First-principles data

At the LAK on r²SCAN geometries level, an In atom (neighbours O at 2.05, 2.09, 2.10 and 2.11 Å; nearest metal Ga at 2.96 Å; 2.01 Å from the defect) at an O vacancy (charge +1; the missing O was bonded to 3 In; nearest metals In at 1.8 Å, In at 2.0 Å, In at 2.2 Å, Zn at 3.2 Å and Zn at 3.4 Å) in InGaZnO₄ in a low-density amorphous state at 4.75 g/cm³ (remark: a learned potential made the glass; this form is never the stable one in HSE06) shows an atomic s spin population ρ_s in the PAW sphere of 0.015 electrons, a spin-up minus spin-down p occupancy of the atom's PAW sphere of 0.024 electrons and a d component of the site-projected spin magnetisation (PAW sphere) of 0.011 electrons.